Calculated properties

Crystal  Space group  Functional  avg. distance from Ni to its 13 NNs [Å]  avg. distance from Pt to its 13 NNs [Å]
PtNi$_{7}$GeSi$_{3}$  Pm, monoclinic  DFT-PBE  2.618  2.684